First-principles data

Ca2GaGe (space group P21/m); r²SCAN; imaginary part of the interband dielectric function at 3 eV 13; imaginary part of the interband dielectric function at 5 eV 6.4